Simulation summary

formula  symmetry  functional  density [g/cm³]  cohesive energy [eV/atom]
yttrium pentaphosphide (YP5)  #11  r²SCAN  3.30  4.16